Computed values

Within HSE06, Sc4ZrPd5 (P4/mmm) is found to have a density of states within about 0.2 eV of the Fermi level of 0.586 states/eV per atom.
Within LDA, a CdK2Cl4(100) slab (C2/m) (film 22.9 angstroms in thickness) is found to have an ionization energy of 6.3 eV.
Ta substituting for Sn in ilmenite-type ZnSnO3 (R-3) (12.5% Ta) was studied in r²SCAN, where its lattice constant a equals 5.317 Å, its lattice constant c equals 14.10 Å, its mean distance from the doped site to its 6 nearest neighbours equals 2.009 Å and its change in volume per atom equals 0.930 %.
An atomically thin sheet of CrTiCl6 was studied in AM05, where its net moment equals 0.5 μB/atom.
Within r²SCAN, an In4Pd5Zr(101) slab (P4/mmm) (film 13.0 angstroms in thickness) is found to have a density of states within about 0.2 eV of the Fermi level of 0.454 states/eV per atom.
Within SOGGA11, Fe2B2O5 (P-1) is found to have a density of states within about 0.4 eV of the Fermi level of 0.227 states/eV per atom, a spin polarisation near the Fermi level of -99.63 % and a largest spin moment on one atom of 3.612 μB.
a MnTiSb(100) slab (Pnma) (film 13.4 angstroms in thickness) was studied in PBEsol (remark: doubtful), where its work function equals 3.6 eV.
Within MACE-MPA-0 (machine-learned potential), ZnBe2Te3 (Cc) is found to have a volume of 25 Å³/atom.
a Mo5Sc(100) slab (C2/m) (film 19.1 angstroms in thickness) was studied in PBEsol, where its work function equals 4.1 eV.
Within r²SCAN+rVV10, a sheet of Bi3SbS2Te4 (Pm) (1 layer) (remark: doubtful: it includes the strain energy of another functional's geometry) is found to have an energy of formation of -0.2 eV/atom.
AuNi2PtSc4 (R-3m) was studied in HSE03, where its theoretical band gap equals 0.0 eV.
Within mBEEF, V_O^{×} (site 1 of 5) in BiCoAsO5 (P-1) (supercell of 32 atoms) is found to have a net spin moment of the cell of 12 μB and a largest spin moment on one atom of 2.691 μB.